First-principles data

Compound & Space group & Case & Functional & Result \\
\hline
Ru2Cu2Zn3Cd & Fmmm & +2% biaxial strain in the (001) plane & DFT-r2SCAN & volume 14.0 Å³/atom \\
Hf4N3 & I4/mmm & on the lattice of Nb4N3 & DFT (LDA) & density of states within about 0.2 eV of the Fermi level 0.450 states/eV per atom \\
MgGeP₂ & I-42d, no. 122 & +0.8% uniaxial strain along [001] & DFT-r2SCAN & energy relative to the unstrained cell 0.200 meV/atom; uniaxial stress, positive in tension 0.368 GPa \\
TiSn₂SiO₆ & R3, no. 146 & - & DFT-HSE06 & mean electron mass 1.17 m_e \\
HfMoNi6 & P-6m2 & - & DFT (LDA) & density of states within about 0.2 eV of the Fermi level 0.737 states/eV per atom \\
CdMgCa₂Sr₂As₂Sb₂ & Cm, no. 8 & - & DFT-PBEsol & volume 28.6 Å³/atom \\
KAuSe2 & P4/mbm & -2% biaxial strain in the (100) plane & DFT-r2SCAN & static permittivity 9.6 \\
In₃ScZn₂O₈ & R-3m, no. 166 & - & DFT-HSE06 & volume 12.5 Å³/atom \\